Calculated properties

Compound, Symmetry, Case, Theory, Remark, Result
monoclinic cesium potassium indium arsenide (Cs₇K₅In₂As₆), Pm, -, DFT-PBE, doubtful, hole effective mass mh* harmonically averaged over directions 2.492 m_e
AgCuBr2, P3m1, -, DFT-PBE, -, hole effective mass mh* harmonically averaged over directions 0.531 m_e; VRH shear modulus G 6.78 GPa; polycrystalline Young's modulus (Hill) 19.03 GPa; elastic stiffness constant C11 39.42 GPa; elastic stiffness constant C12 26.42 GPa
rutile HfO₂, P4₂/mnm, -, DFT-PBEsol, -, hole effective mass mh* harmonically averaged over directions 1.988 m_e
rhombohedral Hf₅GeN₈, R3̄m, -, BLYP, -, hole effective mass mh* harmonically averaged over directions 0.634 m_e
orthorhombic GaAlSbAs, I2₁2₁2₁, -, PBEsol+D3(BJ), -, hole effective mass mh* harmonically averaged over directions 0.097 m_e
trigonal Cd₆S₃TeSe₂, P31m, -, DFT-PBE, -, "hole effective mass mh* harmonically averaged over directions 0.213 m_e; VRH shear modulus G 15.30 GPa; polycrystalline Young's modulus (Hill) 41.32 GPa; highest phonon frequency at q = 0 for the cell used in the calculation 246.4 cm-1; energy of mixing ΔE_mix (reference states: Cd₂SSe and Cd₂STe, both in space group P3m1) -0.489 meV atom⁻¹; ν_VRH 0.350"
monoclinic nickel vanadium oxide (NiV₂O₆), C2/m, -, DFT (LDA), doubtful, hole effective mass mh* harmonically averaged over directions 3.242 m_e
hexagonal Al₂SeS, P6₃mc, "free-standing 2D crystal, number of layers: 1", PBEsol+D3(BJ), doubtful, hole effective mass mh* harmonically averaged over directions 2.767 m_e
tetragonal CsRbBrI, I4/mmm, -, DFT-PBEsol, -, "hole effective mass mh* harmonically averaged over directions 1.109 m_e; VRH shear modulus G 7.57 GPa; polycrystalline Young's modulus (Hill) 19.36 GPa; highest phonon frequency at q = 0 for the cell used in the calculation 81.52 cm-1; energy of mixing ΔE_mix (reference states: Cs₂BrI and Rb₂BrI, both in space group P4/mmm) 6.104 meV atom⁻¹; ν_VRH 0.278"
rhombohedral aluminum indium oxide (Al₃InO₆), R3, -, RPBE, doubtful, hole effective mass mh* harmonically averaged over directions 2.486 m_e
tetragonal Ga₄P₂SbAs, I4̄, -, DFT-PBEsol, -, "hole effective mass mh* harmonically averaged over directions 0.122 m_e; VRH shear modulus G 43.96 GPa; polycrystalline Young's modulus (Hill) 109.3 GPa; highest phonon frequency at q = 0 for the cell used in the calculation 356.7 cm-1; energy of mixing ΔE_mix (reference states: Ga₂PAs and Ga₂PSb, both in space group I4̄2d) 11.63 meV atom⁻¹; ν_VRH 0.243"
monoclinic Mo₂S₃Te, Cm, "free-standing 2D crystal, 2-layer-thick film", PBE+D3(BJ), -, hole effective mass mh* harmonically averaged over directions 1.956 m_e